Ta$_{8}$Rh$_{2}$GaSn in P422, No. 89
functional: BLYP
DOS near E$_{F}$ (about ±0.4 eV): 0.878 states/eV per atom

Mg2VI6 in P-1
functional: r²SCAN+D3(BJ)
lattice parameter a: 4.128 angstrom
unit-cell edge length b: 8.369 angstrom
unit cell dimension c: 9.307 angstrom

Ti7FeIn4N4 in P-6m2, far pair
functional: rMS-RPBEl
remark: doubtful: it includes the strain energy of another functional's geometry
pair binding energy (negative = bound): -0.085 eV

Cs2PtHgBr6 in I4/mmm, (100) surface, 3.9 Å film
functional: DFT (PBEsol)
surface formation energy: 0.15 J m-2

MgZnSSe in P6$_{3}$mc, No. 186, (10$\bar{1}$0)-oriented surface, 10.4 Å thick film
functional: HSE06 hybrid DFT
mean NN distance: 2.359 angstrom
z$_{max}$ − z$_{min}$ of the slab's atomic positions: 9.666 angstrom
min. internuclear distance: 2.180 angstrom

Ti4NiGaN2 in P-6m2, (11-20) surface, 4.4 Å film
functional: DFT (PBEsol)
DOS near E$_{F}$ (about ±0.2 eV): 0.612 states/eV per atom

Zr$_{3}$Ga$_{3}$Al in C2/m, No. 12
functional: r²SCAN+D3(BJ)-ATM
remark: doubtful: it includes the strain energy of another functional's geometry
heat of formation: -0.70 eV per atom

CaLaSi$_{2}$ in Cmcm, No. 63, (001)-oriented surface, 16.4 Å thick film
functional: GAM
workfunction: 3.59 eV

SrCaCr2O8 in I-4m2, (100) surface, 7.4 Å film
functional: HSE06 hybrid DFT
conduction band minimum below the vacuum level: 4.15 eV

HfV2O6 in C2/m
functional: HSE06 hybrid DFT
lattice parameter a: 10.41 angstrom
unit-cell edge length b: 3.388 angstrom
unit cell dimension c: 7.019 angstrom

Ca3Pd2Sn3 in P-1
functional: r2SCAN meta-GGA
lattice parameter a: 4.653 angstrom
unit-cell edge length b: 5.279 angstrom
unit cell dimension c: 8.618 angstrom

V3Al2C in P4132, N substituting for C, 1 in 4
functional: r²SCAN+D3(BJ)-ATM
substitution energy E$_{sub}$: -1.48 eV